First-principles data

Mo2O3 (space group R-3c), element: Mo; PBEsol+U+V (U and V by linear response); maximum atomic moment m$_{max}$ within PBEsol+U+V 1.69 μ_B